DFT results

According to B2GP-PLYP-D3(BJ)//ωB97X-D3(BJ), the gas-phase dissociative electron attachment e⁻ + ZrCl(OMe) → Zr(OMe)⁻ + Cl (remark: not checked against measurements; a ground state's spin is unsure; spin-contaminated) has a thermochemical threshold energy at 0 K of 4.96 eV.
According to DFT-PBEsol, rock salt Al0.75Sc0.25N with Y on 12.5% of the cation sites (stress-free, one quasi-random Al30Sc12Y6N48 cell) (remark: not checked against measurements) has a lattice constant a of 4.302 Å.
At the r²SCAN+rVV10 level, wurtzite Al0.75Sc0.25N with Zr on 6.25% of the cation sites and compensating vacancies on 2.08% of the cation sites ((0001) film at -2% biaxial strain, one quasi-random Al32Sc12Zr3N48 cell) shows a mean Born effective charge of Al (perpendicular to c) of 2.64 e, a mean Born effective charge of Al (along c) of 2.73 e, a mean Born effective charge of Sc (perpendicular to c) of 3.04 e, a mean Born effective charge of Sc (along c) of 3.30 e, a mean Born effective charge of Zr (perpendicular to c) of 3.91 e and a mean Born effective charge of Zr (along c) of 4.61 e.
At the DFT-r2SCAN level, a substitutional Cu impurity at the Zn site in zinc(II) oxide (ZnO) (in its lowest form at each charge) (remark: not checked against measurements) shows a relaxation volume (charge 0) of -0.3 Å³, a slope of the formation energy with tensile biaxial strain in the (001) plane (charge 0) of -19 meV/% and a slope of the formation energy with tensile strain under uniaxial stress along [100] (charge 0) of -5 meV/%.
At the r²SCAN+rVV10 on rev-vdW-DF2 geometries level, an ordered monolayer of the aminosilane C8H21NSi (O-H* + R-SiMe2(NMe2) → O-SiMe2R* + HNMe2, R = butyl) on (0001) plane of low quartz (α-SiO$_{2}$) with a silanol number of 9.7 OH/nm² (all geminal) (3.25 molecules per nm², 2 per cell) (remark: this kind of calculation missed its lab check; such changes were mostly too negative) shows a change in work function on coating (the step in the vacuum level, with no band bending) of -1.18 eV.
At the harmonic transition-state theory on r²SCAN+rVV10//rev-vdW-DF2 level, the reaction cyclo[CH2CH2CH2CHCH]* → cyclo[CH2CH2CHCHCH]* + H* on Si-terminated C49-TiSi2(021) (axes a < c < b) (remark: the same calculation in rev-vdW-DF2 missed its lab check on barriers) shows a log10 of the forward rate constant in s⁻¹ (200 °C) of 0.5, a log10 of the forward rate constant in s⁻¹ (300 °C) of 2.8, a log10 of the forward rate constant in s⁻¹ (400 °C) of 4.4, a log10 of the backward rate constant in s⁻¹ (300 °C, per site at unit coverages) of 5.1 and a log10 of the reaction probability per collision from the gas (300 °C) of -2.9.
According to DFT-r2SCAN, Zn_Au at the unstable stacking fault along the 1/6[11$\bar{2}$] slip path on (111) in gold (Au) (space group Fm$\bar{3}$m) (remark: not checked against measurements) has a segregation energy (on the site nearest the fault plane, negative if bound) of 0.003 eV, a segregation energy (on the lowest site near the fault, negative if bound) of -0.006 eV and a change in the fault energy per 1% of sites (estimated for a dilute random solution) of -1.6 mJ/m².
According to DFT-PBEsol, the Al vacancy on Al-terminated D513 Cu2Al3(0001) (top atoms shifted to the lowest form found in the cut's own cell) (remark: not checked against measurements; this form of the face wouldn't be stable in equilibrium) has an effective formation energy (against the bulk, stoichiometric crystal at 300 °C) of 1.06 eV.